revTPSS predicts that Hf substituting for Nb (site 2 of 2) in Nb2AsP [Pc] (1 in 16) has a calculated ε(lowest unoccupied) − ε(highest occupied) of 0.000 eV.
AM05 gives P substituting for Ge (site 3 of 5) in Si3Ge5 [P3m1] (20% P) a calculated ε(lowest unoccupied) − ε(highest occupied) of 0.000 eV.
GGA-PBEsol predicts that P substituting for O in rutile SnO2 [P42/mnm] (1 in 16) has a calculated ε(lowest unoccupied) − ε(highest occupied) of 0.000 eV.
GGA-PBE predicts that a neutral In-on-Se antisite in a sheet of In2SeS (36-atom cell) has a calculated ε(lowest unoccupied) − ε(highest occupied) of 0.000 eV.
rev-vdW-DF2 gives neutral V_Te (next to 3 Sc) in ScGe2SbTe5 [P3m1, #156] (36 atoms/cell) a calculated ε(lowest unoccupied) − ε(highest occupied) of 0.000 eV.
B3LYP predicts that Ta substituting for Sn in SnSSe [P-3m1] (25% Ta) (remark: doubtful: the step to a band edge, which was taken from another method's bands, may not hold here) has a calculated ε(lowest unoccupied) − ε(highest occupied) of 0.000 eV.
DFT-LDA gives neutral H_i in AlF3 [Pm-3m, #221] (32 atoms/cell) a calculated ε(lowest unoccupied) − ε(highest occupied) of 2.992 eV.
HSE gives neutral V_O (4-fold site) in LaBi2FeO6 [R3, #146] (30 atoms/cell) a calculated ε(lowest unoccupied) − ε(highest occupied) of 0.435 eV, a M_tot per cell of 13 μ_B and a maximum spin magnetic moment on a single atom of 3.899 μ_B.
GGA-PBEsol predicts that Ga_Si (site 3 of 5) in SnSi5C6 [P3m1, #156] (20% Ga doping) has a calculated ε(lowest unoccupied) − ε(highest occupied) of 0.000 eV.
rev-vdW-DF2 gives a neutral In-on-As antisite (site 3 of 3) in In2PAs [P1] (24-atom cell) a calculated ε(lowest unoccupied) − ε(highest occupied) of 0.000 eV.
TPSS predicts that ordered InP0.6Sb0.4 [Cm, #8] has a calculated ε(lowest unoccupied) − ε(highest occupied) of 0.026 eV.
r2SCAN+rVV10 predicts that SrAgAs [P63/mmc] has a calculated ε(lowest unoccupied) − ε(highest occupied) of 0.065 eV.
GFN1-xTB (tight binding) gives In_Si in ordered Ge0.75Si0.25 [P-6m2, #187] (1 out of 8) a calculated ε(lowest unoccupied) − ε(highest occupied) of 0.000 eV.
DFT-LDA predicts that Se substituting for Br in vacancy-ordered double perovskite K2PtBr6 [Fm-3m] (1 in 24) has a calculated ε(lowest unoccupied) − ε(highest occupied) of 0.000 eV.
revPBE predicts that Sn_In in CuInSTe [I212121, #24] (12.5% Sn doping) has a calculated ε(lowest unoccupied) − ε(highest occupied) of 0.000 eV.
PBE0 predicts that neutral As_Tl in Tl3AsSe3 [R3m, #160] (28 atoms/cell) has a calculated ε(lowest unoccupied) − ε(highest occupied) of 1.333 eV.